Computed values

Crystal & Symmetry & System & Theory & Remark & Result \\
\hline
ordered ZnSe0.25S0.75 & P-43m & Re substituting for Zn (Re_Zn), ordered alloy & HSE06 & - & zero-phonon line (ZPL) for electron capture at q = +2 2.36 eV; relaxation energy E_rel (electron capture, initial charge +2) 0.27 eV; average vibrational quantum for electron capture by a centre of charge +2 30 meV; lower bound on the HR factor for electron capture at charge +2 9.0; classical electron capture barrier for charge state +2 3.97 eV; free-to-bound emission peak (radiative electron capture, initial q = +2) 2.08 eV \\
ordered In0.25Al0.75As & P-43m & Pt substituting for In (Pt_In), ordered alloy & r²SCAN with HSE06 band edges & - & 0–0 transition energy for hole capture starting from charge state -1 1.19 eV; lattice relaxation energy for hole capture by the -1 charge state 0.21 eV; mean phonon energy ħω for hole capture at q = -1 25 meV; lower bound on the electron–phonon coupling strength (Huang–Rhys S) for hole capture at defect charge -1 8.4; crossing-point barrier for nonradiative multiphonon hole capture by the center in charge state -1 1.15 eV; emission FWHM at 300 K for hole capture in charge state -1 0.25 eV \\
ordered Mg0.125Zn0.875Se & F-43m & W interstitial (W_i), ordered alloy & DD-RSH-CAM & a lower state may be missing; this method missed its lab check on levels & zero-phonon line (ZPL) for electron capture at q = +3 1.94 eV; relaxation energy E_rel (electron capture, initial charge +3) 0.30 eV; average vibrational quantum for electron capture by a centre of charge +3 23 meV; lower bound on the HR factor for electron capture at charge +3 13.1; classical electron capture barrier for charge state +3 2.20 eV; free-to-bound emission peak (radiative electron capture, initial q = +3) 1.64 eV \\
ordered Mg0.25Zn0.75Se & P-43m & Ir substituting for Mg (Ir_Mg), ordered alloy & r²SCAN with HSE06 band edges & - & zero-phonon line (ZPL) for electron capture at q = +1 1.67 eV; relaxation energy E_rel (electron capture, initial charge +1) 0.35 eV; average vibrational quantum for electron capture by a centre of charge +1 20 meV; lower bound on the HR factor for electron capture at charge +1 17.1; classical electron capture barrier for charge state +1 1.25 eV; emission bandwidth at 300 K for electron capture by a center of charge +1 0.32 eV \\
ordered Mg0.5Zn0.5O & Pmc21 & Cr substituting for Zn (Cr_Zn), ordered alloy & DD-RSH-CAM & this method missed its lab check on levels & zero-phonon line (ZPL) for electron capture at q = +2 3.53 eV; relaxation energy E_rel (electron capture, initial charge +2) 1.67 eV; average vibrational quantum for electron capture by a centre of charge +2 90 meV; lower bound on the HR factor for electron capture at charge +2 18.6; classical electron capture barrier for charge state +2 0.52 eV; free-to-bound emission peak (radiative electron capture, initial q = +2) 1.86 eV \\
Bi3SbTe6 & R-3m & Ge substituting for Te (Ge_Te), at the 6c lattice site of an ordered alloy, surrounded by 3 bismuth atoms averaging 3.07 Å from the site & r²SCAN+rVV10 with HSE06 band edges & this method missed its lab check on levels & 0–0 transition energy for hole capture starting from charge state +3 0.49 eV \\
tetragonal BaTiO3 & P4mm & Nb on Ba's site & HSE06 & the perfect host is probably unstable at 0 K & 0–0 transition energy for hole capture starting from charge state +2 2.42 eV; lattice relaxation energy for hole capture by the +2 charge state 1.20 eV; mean phonon energy ħω for hole capture at q = +2 64 meV; crossing-point barrier for nonradiative multiphonon hole capture by the center in charge state +2 0.31 eV; luminescence peak if a centre of charge +2 captures a hole radiatively 1.22 eV; emission FWHM at 300 K for hole capture in charge state +2 0.71 eV \\
alpha-Ga2O3 & R-3c & Pd interstitial (Pd_i) & HSE06 & a lower state may be missing; this method missed its lab check on levels & zero-phonon line (ZPL) for electron capture at q = +3 2.68 eV; relaxation energy E_rel (electron capture, initial charge +3) 1.41 eV; average vibrational quantum for electron capture by a centre of charge +3 76 meV; lower bound on the HR factor for electron capture at charge +3 18.6; classical electron capture barrier for charge state +3 0.29 eV; free-to-bound emission peak (radiative electron capture, initial q = +3) 1.27 eV \\
ordered AlSb0.5As0.5 & P-4m2 & Ba substituting for Al (Ba_Al), ordered alloy & DD-RSH-CAM & this method missed its lab check on levels & zero-phonon line (ZPL) for electron capture at q = 0 0.80 eV; relaxation energy E_rel (electron capture, initial charge 0) 0.31 eV; average vibrational quantum for electron capture by a centre of charge 0 21 meV; classical electron capture barrier for charge state 0 0.19 eV; free-to-bound emission peak (radiative electron capture, initial q = 0) 0.49 eV; emission bandwidth at 300 K for electron capture by a center of charge 0 0.31 eV \\
Ge & - & substitutional Ce & HSE06 & an unsure finite-size correction; a charge may not be stable; not converged with the cell's size; this method missed its lab check on levels & zero-phonon line (ZPL) for electron capture at q = 0 0.51 eV; relaxation energy E_rel (electron capture, initial charge 0) 0.27 eV; average vibrational quantum for electron capture by a centre of charge 0 15 meV; lower bound on the HR factor for electron capture at charge 0 17.9; classical electron capture barrier for charge state 0 0.05 eV \\
rutile GeO2 & - & Pd substituting for Ge (Pd_Ge) & DD-RSH-CAM & - & 0–0 transition energy for hole capture starting from charge state -1 3.49 eV; lattice relaxation energy for hole capture by the -1 charge state 1.12 eV; mean phonon energy ħω for hole capture at q = -1 85 meV; lower bound on the electron–phonon coupling strength (Huang–Rhys S) for hole capture at defect charge -1 13.2; crossing-point barrier for nonradiative multiphonon hole capture by the center in charge state -1 1.25 eV; luminescence peak if a centre of charge -1 captures a hole radiatively 2.37 eV \\
ordered Ga0.5Al0.5Sb & P-4m2 & Ru substituting for Al (Ru_Al), ordered alloy & r²SCAN+rVV10 with HSE06 band edges & - & 0–0 transition energy for hole capture starting from charge state 0 0.57 eV; lattice relaxation energy for hole capture by the 0 charge state 0.16 eV; mean phonon energy ħω for hole capture at q = 0 17 meV; lower bound on the electron–phonon coupling strength (Huang–Rhys S) for hole capture at defect charge 0 9.3; crossing-point barrier for nonradiative multiphonon hole capture by the center in charge state 0 0.27 eV; emission FWHM at 300 K for hole capture in charge state 0 0.22 eV \\
ZnTe & F-43m & Bi substituting for Te (Bi_Te) & HSE06 & not checked against measurements & zero-phonon line (ZPL) for electron capture at q = 0 1.76 eV; relaxation energy E_rel (electron capture, initial charge 0) 0.30 eV; average vibrational quantum for electron capture by a centre of charge 0 20 meV; lower bound on the HR factor for electron capture at charge 0 14.7; classical electron capture barrier for charge state 0 1.77 eV; free-to-bound emission peak (radiative electron capture, initial q = 0) 1.46 eV \\
stibnite (Sb2S3) & - & Cl substituting for S (Cl_S), Wyckoff 4c, CN = 3 (Sb), d_avg = 2.75 Å & r²SCAN+rVV10 with HSE06 band edges & this method missed its lab check on levels & 0–0 transition energy for hole capture starting from charge state -1 1.11 eV; lattice relaxation energy for hole capture by the -1 charge state 0.71 eV; crossing-point barrier for nonradiative multiphonon hole capture by the center in charge state -1 0.06 eV \\
Mg3CdTe4 & P-43m & Nb on Mg's site, an ordered alloy & r²SCAN+rVV10 with HSE06 band edges & - & 0–0 transition energy for hole capture starting from charge state 0 1.97 eV; lattice relaxation energy for hole capture by the 0 charge state 0.32 eV; mean phonon energy ħω for hole capture at q = 0 19 meV; lower bound on the electron–phonon coupling strength (Huang–Rhys S) for hole capture at defect charge 0 17.1; crossing-point barrier for nonradiative multiphonon hole capture by the center in charge state 0 2.12 eV; emission FWHM at 300 K for hole capture in charge state 0 0.31 eV \\
CuAu-ordered Ga0.5Al0.5As & - & B interstitial (B_i), ordered alloy & r²SCAN with HSE06 band edges & a lower state may be missing; a charge may not be stable & 0–0 transition energy for hole capture starting from charge state 0 1.13 eV; lattice relaxation energy for hole capture by the 0 charge state 0.68 eV \\